Simulation summary

| compound | system | method | remark | result |
|---|---|---|---|---|
| gas-phase reaction Ir(acac)(cod) → Ir(acac) + cod | acac: acetylacetonate, cod: 1,5-cyclooctadiene | ωB97M-V//PBE0-D3(BJ) | not checked against measurements | reaction enthalpy Δ_rH at T = 298 K 478.2 kJ mol⁻¹ |
| gas-phase reaction Ir(cod)Cp → Ir(cod) + Cp | cod: 1,5-cyclooctadiene | r²SCAN+rVV10//PBE0-D3(BJ) | not checked against measurements | reaction enthalpy Δ_rH at T = 298 K 455.0 kJ mol⁻¹ |
| gas-phase reaction SiMe3(OEt) + NH3 → SiMe3(NH2) + EtOH | - | PBE0-D3(BJ) | not checked against measurements | reaction enthalpy ΔH_r at T = 298 K 48.1 kJ mol⁻¹; entropy of reaction, ΔS_rxn (T = 298 K, P = 1 bar) 23 J/(mol K) |
| gas-phase reaction CH2CHI → C2H2 + HI | - | rev-vdW-DF2//PBE0-D3(BJ) | not checked against measurements | reaction enthalpy Δ_rH at T = 298 K 139.4 kJ mol⁻¹ |
| gas-phase reaction GaH2(SH) → GaH + H2S | - | PBE0-D3(BJ) | not checked against measurements | reaction enthalpy ΔH_r at T = 298 K 163.0 kJ mol⁻¹; entropy of reaction, ΔS_rxn (T = 298 K, P = 1 bar) 128 J/(mol K) |
| the gas-phase reaction SeCl2 + H2O → SeCl(OH) + HCl | - | ωB97M(2)//PBE0-D3(BJ) | not checked against measurements | reaction enthalpy ΔH_r at T = 298 K 30.8 kJ mol⁻¹ |
| gas-phase reaction NiCp2 + H2 → NiCpH + CpH | - | ωB97M(2)//PBE0-D3(BJ) | not checked against measurements | reaction enthalpy ΔH_r at T = 298 K 189.1 kJ mol⁻¹ |
| gas-phase reaction CHICO → CHCO + I | - | RPBE//PBE0-D3(BJ) | - | reaction enthalpy Δ_rH at T = 298 K 200.5 kJ mol⁻¹ |
| gas-phase reaction AlH2(dmap) → AlH(CH3N(CH3)CH2CH(CH2)O) + H2 | dmap: 1-dimethylamino-2-propoxide | rev-vdW-DF2//PBE0-D3(BJ) | not checked against measurements | reaction enthalpy Δ_rH at T = 298 K 119.6 kJ mol⁻¹ |
| gas-phase formation of Si(CH3)3(NHNH2) and H2 from SiH(CH3)3 and N2H4 by protonolysis | - | CCSD(T)//ωB97X-D3(BJ) | - | enthalpy change of the reaction at 298 K -49.5 kJ mol⁻¹ |
| gas-phase reaction SiH3N(CH3)2 → SiH3NCH3 + CH3 | - | PBE0-D3(BJ) | not checked against measurements | reaction enthalpy Δ_rH at T = 298 K 345.0 kJ mol⁻¹; ΔS_reaction (T = 298 K, P = 1 bar) 181 J/(mol K) |
| gas-phase reaction Ta((CH3)3CN)(N(CH3)2)3 → TaH((CH3)3CN)(N(CH3)2)2 + CH3NCH2 | - | CCSD(T)//PBE0-D3(BJ) | not checked against measurements | reaction enthalpy Δ_rH at T = 298 K 183.7 kJ mol⁻¹ |
| the gas-phase oxidative addition Pt(CH3)2(CO)2 + H2 → PtH2(CH3)2(CO)2 | - | PBE0-D3(BJ)//ωB97X-D3(BJ) | the same calculation in ωB97M-V missed its lab check on transition metals' reaction enthalpies | enthalpy change of the reaction at 298 K 64.4 kJ mol⁻¹ |
| exchange reaction InCl3(g) + Al(CH3)3(g) → In(CH3)Cl2(g) + Al(CH3)2Cl(g) | - | CCSD(T)//ωB97X-D3(BJ) | not checked against measurements | enthalpy change of the reaction at 298 K -74.2 kJ mol⁻¹ |
| the gas-phase oxidative addition MoCp(CO)(NO) + CH4 → MoH(CH3)Cp(CO)(NO) | - | r²SCAN-D4//ωB97X-D3(BJ) (ωB97X-V for some structures) | the same calculation in ωB97M-V missed its lab check on transition metals' reaction enthalpies | enthalpy change of the reaction at 298 K -41.6 kJ mol⁻¹ |
| gas-phase reaction VCl4 + HF → VFCl3 + HCl | - | CCSD(T)//PBE0-D3(BJ) | not checked against measurements | reaction enthalpy ΔH_r at T = 298 K -3.1 kJ mol⁻¹ |